GGA-PBEsol predicts that HfGeZrTiO$_8$ in I$\bar{4}$ has a volume of 10.4 A^3/atom.

GGA-PBEsol gives the (0001) surface of LiHg3 in P63/mmc (9.6 Å film) a surface energy per unit area of 0.54 J m-2.

GGA-PBEsol predicts that the (11$\bar{2}$0) surface of ordered AlP$_{0.5}$As$_{0.5}$ in P3m1 (7.8 Å thin film) (remark: doubtful: it includes the strain energy of another functional's geometry) has a surface energy per unit area of 0.79 J m-2.

PBE+SOC predicts that a sheet of Cd2AsPO6 (remark: doubtful: it includes the strain energy of another functional's geometry) has an alloy formation energy referenced to the corresponding CdPO$_3$ and CdAsO$_3$ sheets of -2.845 meV per atom.

HSE06@PBE gives the (001) surface of MgZnO2 in I41/amd (4.3 Å film) an electron affinity of 3.17 eV.

PBE+D3 predicts that CuAu-I Al$_{0.5}$In$_{0.5}$As has a B$_0$ of 62 GPa.

PET-OMAD-S (machine-learned potential) predicts that a neutral Ba-site vacancy in GaZnPtBa in R3m (32-atom simulation cell, with respect to the elemental phases) has a ΔE$_f$ of 2.04 eV.

GGA-PBE predicts that a Sn atom occupying a Ga lattice site in ordered In$_{0.5}$Ga$_{0.5}$Te in R$\bar{3}$m (substitution level 1/7) has a substitution energy E$_{sub}$ of 0.06 eV.

GGA-PBE predicts that the (110) surface of Ru$_2$TiTa in P4/mmm (4.4 Å thin film) has a surface energy per unit area of 2.18 J m-2.

GGA-PBEsol gives Al$_2$GaNi$_2$ in P3m1 (remark: without LO-TO splitting) a highest-frequency Γ mode without LO–TO splitting of 369 cm^-1.

AM05 predicts that the (110) surface of L10 GaMn in P4/mmm (3.8 Å thin film) has a DOS within ~0.2 eV of E$_F$ of 1.102 states/eV per atom, a spin polarisation in the vicinity of the Fermi level of -63.79 % and a maximum local spin moment of 3.463 μB.

r²SCAN gives an Al atom occupying a Si lattice site in stishovite (SiO$_2$) (substitution level 1/8) a substitution energy E$_{sub}$ of 0.99 eV.